the reaction HCOOH* → COOH* + H* on Mo(110) precovered with 2.3 (EtCp) per nm², 1.75 nm² cell by r²SCAN+rVV10//rev-vdW-DF2 (remark: the same calculation in rev-vdW-DF2 missed its lab check on clean surfaces' barriers; the barrier may be far too high, as the path may not begin at the reactant's lowest pose; the clean surface's cell may differ in width) => change in apparent activation energy relative to the clean surface, both measured from the gas phase 0.16 eV
the reaction Ru(PhEt)(chd)* → Ru(chd)* + PhEt* on Ru(0001) precovered with 7.5 O per nm², 1.59 nm² cell, PhEt: ethylbenzene, chd: 1,3-cyclohexadiene by r²SCAN+rVV10//rev-vdW-DF2 (remark: the same calculation in rev-vdW-DF2 missed its lab check on clean surfaces' barriers; the clean surface's value is doubtful) => change in apparent activation energy relative to the clean surface, both measured from the gas phase 0.79 eV
the reaction Rh(MeCp)(chd)* → Rh(cyclo[C(CH2)CHCHCHCH])(chd)* + H* on Rh(111) precovered with 5.7 NH per nm², 1.57 nm² cell, chd: 1,3-cyclohexadiene by r²SCAN+rVV10//rev-vdW-DF2 (remark: the same calculation in rev-vdW-DF2 missed its lab check on clean surfaces' barriers; the barrier may be far too high, as the path may not begin at the reactant's lowest pose; the slab's lower magnetic state isn't used; it binds differently on the clean surface) => change in apparent activation energy relative to the clean surface, both measured from the gas phase 1.25 eV
reaction Ti(N(CH3)2)2Cl2* → Ti(N(CH3)2)Cl2* + N(CH3)2* on Si-terminated C54-TiSi2(111) precovered with 3.7 N(CH3)2 per nm², 1.36 nm² cell by RPBE//rev-vdW-DF2 (remark: the barrier may be too high, as the path starts above the reactants' lowest state; the layer rearranges into a higher form than its reference, and a lower one may exist; it binds differently on the clean surface) => change in apparent activation energy relative to the clean surface, both measured from the gas phase 4.64 eV